DFT results

| crystal | symmetry | functional | result |
|---|---|---|---|
| Sn₂Ge₄SiC | Fmm2 | DFT-r2SCAN | cell parameter a 7.868 Å; b-axis lattice constant 7.961 Å; c 11.19 Å; calculated density 5.383 g/cm³; mean nearest-neighbour distance 2.259 Å; minimum first-shell coordination distance d_min of C 2.063 Å |
| Ga₂AlBP₄ | R3m | PET-OMAD-S (machine-learned potential) | enthalpy of formation -0.3 eV per atom |